Computed values

With PBEsol ΔSCF on r2SCAN+rVV10 geometries, we obtain for a surface W atom (bonded to 10 W, and to Si and I of the adsorbate; 0.1 Å above the adsorbate-free surface's top heavy atom; one of 2 alike) beside reacted SiI4 (split into Si (on W) and 4 × I (on W)) on clean (110) surface of tungsten (coverage 0.88 per nm²) (remark: its lab check passed, but had no case like this; other products may be lower) a BE(W 4f7/2) relative to the Fermi edge with single-line experimental calibration of 31.21 eV and a W 4f7/2 relative binding energy (substrate line set to zero) of -0.18 eV.